Simulation summary

crystal, symmetry, system, functional, remark, result
monoclinic magnesium metavanadate (MgV₂O₆), No. 12, "substitutional Sn on the vanadium site (Sn_V), 1 out of 12", DFT (PBEsol), doubtful: a label or description may not fit the structure that was computed, unit-cell parameter a 9.919 angstrom; b-axis length 3.475 angstrom; lattice constant c 7.030 angstrom; average of the 5 shortest interatomic distances from the doping site 2.008 angstrom; lattice volume change on a per-atom basis 1.191 %
Mg2AuGa2, C2/m, "Ag substituting for Mg (9-fold site), 1 in 12", DFT (r2SCAN), -, unit-cell parameter a 9.991 angstrom; b-axis length 3.536 angstrom; lattice constant c 11.18 angstrom; average of the 9 shortest interatomic distances from the doping site 2.959 angstrom; lattice volume change on a per-atom basis -0.710 %
tetragonal Co₂PdSi₂, No. 127, -, DFT (r2SCAN), -, unit-cell parameter a 6.625 angstrom; lattice constant c 2.625 angstrom
PdNiP, -, "(100) film, about 14 Å thick (on the ordered crystal's own axes)", DFT (PBEsol), -, unit-cell parameter a 3.574 angstrom; b-axis length 5.878 angstrom; average nearest-neighbor distance ⟨dNN⟩ 2.250 angstrom; out-of-plane distance between the outermost atoms 12.84 angstrom